Computed values

NiBa2Ge (R3m, No. 160), (11-20) facet, slab thickness = 4.3 Å / PET-OMat-S (machine-learned potential) / surface energy σ: 0.4 J/m2
AlGa3BAs5 (Cm, No. 8), (010) facet, slab thickness = 7.7 Å / HSE06 / surface energy σ: 0.6 J/m2
NiInGe (F-43m, No. 216), (110) facet, slab thickness = 10.4 Å / PBEsol / surface energy σ: 1.1 J/m2
FeBa3Sb2O6 (P-3m1, No. 164), (10-10) facet, slab thickness = 10.0 Å / vdW-DF (remark: not the ground state; doubtful: it includes the strain energy of another functional's geometry) / surface energy σ: 0.4 J/m2
AgAuPd (C2, No. 5), (100) facet, slab thickness = 9.2 Å / EAM (force field) / surface energy σ: 1.1 J/m2
IrRu (Pmma, No. 51), (001) facet, slab thickness = 18.8 Å / HISS (remark: doubtful: it includes the strain energy of another functional's geometry) / surface energy σ: 3.2 J/m2
CuAuNi2 (P4mm, No. 99), (110) facet, slab thickness = 3.8 Å / WC (remark: doubtful: it includes the strain energy of another functional's geometry) / surface energy σ: 2.2 J/m2
Cu6Al (R-3m), (11-20) surface, 6.5 Å film / PET-OMat-S (machine-learned potential) / surface energy σ: 1.5 J/m2
CaZn2Bi2 (P-3m1), (10-11) surface, 7.0 Å film / r2SCAN+SOC / surface energy σ: 0.3 J/m2
Ni6Y2B (Fm-3m, No. 225), (111) facet, slab thickness = 17.8 Å / r2SCAN / surface energy σ: 1.4 J/m2
Ru (ruthenium metal), (10-11) facet, slab thickness = 8.2 Å / r2SCAN / surface energy σ: 3.2 J/m2
Ni4Co3Fe (R3m, No. 160), (11-20) facet, slab thickness = 3.7 Å / PBEsol / surface energy σ: 2.8 J/m2
Zn3Ag3Mg (P6_3/m, No. 176), (0001) facet, slab thickness = 9.0 Å / HSE12 (remark: doubtful: it includes the strain energy of another functional's geometry) / surface energy σ: 0.9 J/m2
InTi4SiC2 (P-6m2, No. 187), (11-20) facet, slab thickness = 6.1 Å / PBEsol / surface energy σ: 2.5 J/m2
La4CaN4 (I4/m, No. 87), (001) facet, slab thickness = 10.5 Å / PET-OMat-S (machine-learned potential) / surface energy σ: 0.4 J/m2
AlInN2 (Pna2_1, No. 33), (010) facet, slab thickness = 16.6 Å / PBEsol / surface energy σ: 1.9 J/m2